First-principles data

r²SCAN predicts that the (0001) surface of Cs2Ga2Sb2O7 (P-3m1) has a surface energy per unit area of 0.14 J/m². r²SCAN gives C36 MgNi2 (#194) a bulk modulus of 137 GPa. r2SCAN+rVV10 predicts that monoclinic Cr1 P1 Se3 (#12) has a bulk modulus of 34 GPa. r²SCAN gives Ag3Mn(IO3)6 (P-1) a bulk modulus of 45 GPa. r²SCAN gives cubic intermetallic NbW7 (#229) a bulk modulus of 303 GPa. DD-RSH-CAM with spin-orbit coupling predicts that triclinic As16 S17 (#1) has a calculated band gap Eg of 3.02 eV. r²SCAN gives orthorhombic Sc2Ir3Ge5 (scandium iridium germanide) (#72) (NM calculation) a V/N of 17.2 A^3/atom. r2SCAN+rVV10 gives monoclinic intermetallic Ba2Ca2Bi3 (#12) a calculated density of 5.80 g/cm^3, an E_compound − E_competing phases of 45 meV atom⁻¹ and a cohesive energy of 3.46 eV atom⁻¹. G₀W₀@r2SCAN (with r2SCAN's spin-orbit coupling added) predicts that tetragonal As1 Nb1 O5 (#85) has a calculated Eg^dir (G0W0+SOC) of 5.69 eV and a calculated energy of the minimum direct gap above Eg in G₀W₀ with SO coupling of 0.21 eV. r²SCAN gives a (010) slab of orthorhombic Mg2ZrO4 (magnesium zirconium oxide) (#55) a semilocal EA of 2.20 eV and an ionization energy (IE) calculated with a semilocal XC functional of 6.58 eV. DD-r2SCANH with spin-orbit coupling predicts that cotunnite HfO2 (#62) has an energy by which the lowest direct gap exceeds the band gap with the DD-r2SCANH functional of 0.00 eV. G₀W₀@r2SCAN gives Sn4TeS3 (Pmn21) a calculated G₀W₀ quasiparticle band gap of 0.84 eV.